formula & symmetry & case & theory & remark & result \\
\hline
Ni(CH$_3$N(CH$_3$)CH$_2$CHN(CH$_3$)CH$_3$)Cl$_2$* → NiCl$_2$* + CH$_3$N(CH$_3$)CH$_2$CHN(CH$_3$)CH$_3$* on Ni(111) & - & - & RPBE//rev-vdW-DF2 & the barrier may be far too high, as the path may not begin at the reactant's lowest pose & barrier height from the adsorbed reactant to the transition state 1.07 eV \\
the reaction CH2CHCCH* → CHCHCCH* + H* on Al-terminated NiAl(100) & - & - & r²SCAN+rVV10//rev-vdW-DF2 & not checked against measurements & ΔE$_r$ (each adsorbed species calculated separately) 0.12 eV \\
the aqueous cleavage of the Si-O bond of Si(CH3)2(OH)-OSi(OH)3 (a cluster model of a low-k organosilicate) by HF2⁻ & - & 3 further explicit waters, etchant at 1 mol/L, associative path & PBE0-D3(BJ)/SMD//B3LYP-D4 & this method missed its lab check & Gibbs free energy of association of the separated reactants into the reactant complex at 25 °C -2.3 kJ/mol; Gibbs free energy of the first transition state (Si-F bond formation) relative to the separated reactants at 25 °C 66.8 kJ/mol; G$_{rel}$ of the intermediate (adduct, 25 °C, separated reactants as reference) 55.2 kJ/mol; ΔG of the product complex vs. separated reactants (25 °C) 4.2 kJ/mol \\
gas-phase dissociative ionization e⁻ + Hf(NHtBu)(OMe)3 → Hf(OMe)3 + NHtBu⁺ (rearranged) + 2 e⁻ & - & - & r²SCAN-D4//ωB97X-D3(BJ) & not checked against measurements & thermodynamic threshold energy at 0 K 9.10 eV \\
reaction Al(Me-amd)Cl2* → Al(Me-amd)Cl* + Cl* on Al/Cu-terminated θ-CuAl2(101) & - & Me-amd: N,N'-dimethylacetamidinate & r²SCAN+rVV10//rev-vdW-DF2 & this method puts whole depositions too far uphill & ΔE$_r$ (each adsorbed species calculated separately) -0.04 eV \\
cubic rocksalt (B1) GaN with zinc and tungsten substituting 6.25% and 2.08% of the cations, respectively & - & zero external stress, random alloy modelled by one Ga$_{44}$Zn$_3$WN$_{48}$ SQS & HSE06 on r²SCAN+rVV10 geometries & not checked against measurements & E$_{VBM}$ − E$_{VBM}$(wurtzite), aligned at the anions -0.09 eV; CBM relative to wurtzite CBM (aligned at the anions) -0.59 eV \\
a bilayer of GaSe-type Ga2SSe (S-Ga-Ga-Se from the bottom) on ZrS2 sliding from AbC AccA to AbC BaaB stacking & - & sites lettered from the bottom, anions in capitals, strained to a common lattice & LDA & not checked against measurements & maximum restoring shear stress on sliding out of AbC AccA stacking 409 MPa \\
NH$_2$/NH-terminated β-Si$_3$N$_4$(0001) (6.0 and 6.0 nm⁻², respectively) & - & etch step (*N)2(*NH)Si(NH2) + HF(g) + HF(g) → (*N)(*NH)SiF(NH2) + *NH + HF(g) (HF breaking the Si-N back bond (to *N), with a second HF as the proton's relay), cell area 1.50 nm² & ωB97M-V//r²SCAN+rVV10 with a CCSD(T) cluster correction & r2SCAN+rVV10 missed its lab check on barriers; a higher saddle may lie on the way; the saddle covers only a later part of the step & activation energy from the adsorbed state 1.83 eV; TS energy relative to separated reactants 0.54 eV \\
monoclinic ZrO$_2$ & - & selenium substitutional on oxygen, charge -1, spin 1/2, on the O site with 3 Zr at a mean 2.09 Å, about C1 symmetry, nucleus: Zr with 7 O at 2.04 to 2.34 Å and 1 Se at 3.42 Å, 4.03 Å from the atom with the most spin & HSE06 & - & local spin population from Voronoi analysis 0.026 electrons; s contribution to the site's PAW-sphere spin magnetisation 0.002 electrons; integrated d spin density inside the atomic PAW sphere 0.019 electrons \\
a regular Si-Si bond with added F near the interface of SiO2 on Si(001) (model 2) & - & 1.9 Å into the Si from interface 1 & HISS & one site in one model; a metastable level in HSE06; the same calculation in HSE06 missed its lab check & (+1/0) charge transition level above the Si VBM 1.26 eV \\
amorphous In-Ga-Zn-O (In:Ga:Zn = 3:2:1) & - & O atom (bonded to 3 In, 1 Ga and 1 Zn at 1.92 to 2.51 Å), defect-free, melt-quenched sample 5 & r2SCAN & such values missed their lab check; a learned potential made the glass & C_Q(¹⁷O) 3.08 MHz; EFG asymmetry parameter η 0.60 \\
MoS$_2$ & - & struck S lattice atom, 2H, bonded to 3 Mo, 150-atom periodic cell, 0 K, lattice optimised with r2SCAN+rVV10, four-index PKA direction [-0.18 -0.82 1 0.12], 50° from the closest bond, path 0.8 Å from the Mo atom lying 3.9 Å ahead, E$_R$ = 24.8 eV (single run) & r²SCAN molecular dynamics & - & excess potential energy over the defect-free crystal at t = 38.94 fs 10.95 eV; excess potential energy over the defect-free crystal at t = 59.2 fs 16.98 eV; excess potential energy over the defect-free crystal at t = 89.38 fs 20.60 eV; excess potential energy over the defect-free crystal at t = 132.53 fs 17.67 eV; excess potential energy over the defect-free crystal at t = 197.31 fs 16.59 eV; excess potential energy over the defect-free crystal at t = 299.04 fs 15.88 eV \\
the reaction HCl* → Cl* + H* on Ru(0001) precovered with 6.9 Cl per nm² & - & 1.02 nm² cell & r²SCAN+rVV10//rev-vdW-DF2 & the same calculation in rev-vdW-DF2 missed its lab check on clean surfaces' barriers; the saddle is mainly another motion than the bond's breaking & reverse activation barrier from the separately adsorbed products 1.08 eV \\
surface step Mo(acac)3* → Mo(CH$_3$C(O)CC(CH$_3$)O)(acac)2* + H* on a slab of Mo(110) carrying 9.1 preadsorbed O atoms per nm² & - & 1.75 nm² cell, acac: acetylacetonate & RPBE//rev-vdW-DF2 & the barrier may be too high, as the path starts above the reactants' lowest state; the reactant is unbound in this method, so this means little & barrier height from the adsorbed reactant to the transition state 0.89 eV \\
a-InGaZnO$_4$ at a low density of 5.53 g/cm³ & - & In atom (bonded to 5 O and 1 H; to 5 O without the defect; 2.11 Å from the defect) at an O vacancy holding two H (charge 0; as two H on metals; the missing O was bonded to 3 In and 1 Ga; nearest metals Ga at 1.9 Å, In at 2.3 Å, In at 2.4 Å, In at 2.8 Å and Zn at 3.3 Å) & r2SCAN & not checked against measurements; a learned potential made the glass; includes a lasting rearrangement of the glass; with the core hole its sign may differ & ΔE$_B$(In 1s, initial state) with respect to the pristine-film In average -0.19 eV; In 1s binding energy shift in the initial-state approximation, relative to the same atom without the defect 0.06 eV \\
amorphous In-Zn mixed oxide with a molar In-to-Zn ratio of 1:2 & - & In atom (bonded to 6 O; 2.94 Å from the defect) at interstitial H (charge -1; as H on metal; nearest metals Zn at 1.6 Å, Zn at 1.8 Å, Zn at 2.5 Å, In at 2.9 Å and Zn at 3.3 Å) & r2SCAN & such values missed their lab check, which had only other elements; a learned potential made the glass; usually not the lowest form at this charge & C_Q(¹¹⁵In) 226 MHz; EFG asymmetry parameter η 0.25 \\
Sc on Hf's site near the interface of monoclinic HfO2(001) on amorphous SiO2 & - & 1.1 Å into monoclinic HfO$_2$ from interface 2, site bonded to 7 O & TASK & one site in one model; shallow levels aren't counted & equilibrium defect charge state for E$_F$ at the monoclinic HfO$_2$ VBM 1 e; thermodynamically stable charge q with E$_F$ at E$_C$ of monoclinic HfO$_2$ -1 e \\
m-phase Hf$_{0.75}$Zr$_{0.25}$O$_2$ (P21/c) with a silicon content of 6.25% of all cations & - & zero external stress, random alloy modelled by one Hf$_{23}$Zr$_7$Si$_2$O$_{64}$ SQS & HSE06 & not checked against measurements & mean electronic dielectric constant 4.25 \\
H2 adsorbed on Al-terminated D023-ZrAl3(110) & - & - & rev-vdW-DF2 & this method missed its lab check on binding energies & adsorption free energy in the harmonic approximation at 200 °C and 10 Pa 0.63 eV; adsorption free energy in the harmonic approximation at 300 °C and 10 Pa 0.76 eV; adsorption free energy in the harmonic approximation at 400 °C and 10 Pa 0.89 eV \\
wurtzite GaN & P6$_3$mc & aluminum-nitrogen pair (Al$_\text{Ga}$–N$_\text{i}$), ground-state structure at each charge state q & r2SCAN & not checked against measurements & transition level ε(0/−) measured from the VBM 1.85 eV; pressure coefficient of the (0/-1) charge transition level with respect to the valence band edge 2 meV/GPa; pressure derivative of the (0/-1) level depth below the conduction-band minimum 33 meV/GPa \\
alpha-quartz SiO2 & P3221 & Ge on Si's site next to N on O's site, in its lowest form at each charge & DD-r²SCAN & the supercell may bias an open shell's anisotropy; not checked against measurements & gradient of formation energy against tensile biaxial strain, (001) plane, charge +1, p-type limit (E$_F$ at VBM) -7 meV/%; lowest slope of formation energy vs. tensile strain among defect orientations, uniaxial stress along [100], charge +1, Fermi level at the valence band maximum -22 meV/%; maximum strain derivative of the defect formation energy over orientations, uniaxial tension along [100], charge state +1, Fermi level at the VBM 8 meV/% \\
gaseous CrO2(SiClF2)Cl & - & - & ωB97X-D3(BJ) & a species has a lower, rearranged form & μ 1.21 D \\
Ga vacancy near the interface of SiO$_2$ on the polar faces of GaN & - & 3.3 Å into the GaN from interface 1 (Ga-face (0001) GaN against SiO$_2$), site bonded to 4 N & r2SCAN & one site in one model; a metastable level in HSE06; the defect moves or rebonds away from this site; the same calculation in HSE06 missed its lab check & E(+3/0) − E$_V$, with E$_V$ of GaN 0.17 eV \\
Ni in place of one N atom 0.8 Å below the N-terminated ε-TaN(10-11) surface & - & Ni relaxes off the site & rev-vdW-DF2 & this method missed its lab check on pure metals & substitution energy (Ni taken from ferromagnetic solid Ni, N returned to gaseous NH3 minus 3/2 H2) 1.86 eV; segregation energy E$_{seg}$ with respect to the same type of site at a depth of 4.8 Å (negative if this site is favoured) -3.74 eV \\
single Nb atom on free-standing monolayer 1H-MoTe$_2$ with one Te of the top layer substituted by O & - & adsorbed from above, 63-atom sheet supercell & HSE06+rVV10 on r²SCAN+rVV10 geometries & - & E$_{HOMO}$ − E$_{vac}$ (atom side) -4.51 eV; absolute LUMO level on the vacuum scale, atom side -3.68 eV \\
the gas-phase reaction Hf(CH3O)3Cp + cyclo[CH2SiH2CH2SiH2] → Hf(CH2SiH2CH2SiH2OCH3)(CH3O)2Cp & - & second reactant: a molecular model of a carbosilane ring of two Si; surface modeled: a low-k organosilicate & ωB97M-V//ωB97X-D3(BJ) & not checked against measurements; the new group bends back onto the metal, which a surface may not allow; the bond is only partly broken in the product & ΔG$_{rxn}$ (100 °C, 1 bar) 21.2 kJ/mol \\
interstitial H in amorphous In-Ga oxide (In:Ga = 1:5) & - & 180-atom sample no. 3, Fermi level at the conduction band minimum, against ½H2 & DD-PBE0 & a learned potential made the glass; the activation energy is too high, to judge by measurements & E$_f$ + E$_m$ (lowest formation energy, long-range migration barrier), q = +1 1.04 eV \\
Mo$_3$Si & Pm$\bar{3}$n & antimony substitutional on molybdenum & r2SCAN & not checked against measurements & Sb impurity formation energy, referenced to bulk Sb and bulk Mo 3.69 eV \\
amorphous Ga-Zn oxide (Ga:Zn = 1:2) & - & O atom (bonded to 2 Ga and 2 Zn; 2.60 Å from the defect) at an O vacancy holding one H (charge -1; as H on metal; the missing O was bonded to 2 Ga and 1 Zn; nearest metals Zn at 1.8 Å, Ga at 1.9 Å, Ga at 2.1 Å, Zn at 2.7 Å and Ga at 3.4 Å) & r2SCAN & not checked against measurements; a learned potential made the glass; metals trap two of the electrons, and in HSE06 such forms are almost never as stable as charge +1; without the cell's charged background, about 0.2 eV higher per unit of positive charge; with the core hole its sign may differ & ΔE$_B$(O 1s, initial state) with respect to the pristine-film O average -0.15 eV; O 1s binding energy shift in the initial-state approximation, relative to the same atom without the defect -0.06 eV \\
GaSb (F-43m) with P on 3.12% of the Sb sites (5.5×10²⁰ cm⁻³) & - & periodic array of neutral dopants, at the undoped r2SCAN+rVV10 lattice, no spin-orbit coupling & LAK on r²SCAN geometries & the same calculation in HSE06 missed its lab check; other states lie between the host-like edges & theoretical Δ(E$_C$ − E$_V$) on doping for the host-like band edges -0.051 eV \\
interstitial H near the interface of orthorhombic Hf0.5Zr0.5O2(100) on amorphous Al2O3 & - & 5.4 Å into the amorphous Al2O3 from interface 2, bonded to 1 O at charge +1, bonded to 2 Al at charge -1 & HSE06 & one site in one model; a metastable level; its depth differs with its charge; this method missed its lab check & trap level E$_t$(0/-1) referenced to E$_V$ of orthorhombic Hf$_{0.5}$Zr$_{0.5}$O$_2$ 2.28 eV; (0/-1) thermodynamic charge transition level referenced to the conduction-band minimum of orthorhombic Hf$_{0.5}$Zr$_{0.5}$O$_2$, positive downward 3.28 eV; thermodynamic transition level ε(0/-1) relative to the valence band maximum of amorphous Al$_2$O$_3$ 2.00 eV; separation between the amorphous Al$_2$O$_3$ conduction-band edge and the 0/-1 trap level, E$_C$ − E$_t$ 3.43 eV \\
3-atom cobalt cluster adsorbed on the (2×1)-reconstructed Si(100) surface passivated by one OH and one H per dimer, with all OH aligned on one side of the row & - & most stable structure found, including reactions with the surface & r²SCAN+rVV10 & this method missed its lab check; an atom lies within the surface; may include a change of the surface itself; the lowest form lies wholly beneath the top layer; it reacts with the surface, and a lower structure may well be missing & cluster binding energy per atom vs. separated adatoms on the surface (positive = bound) -0.03 eV \\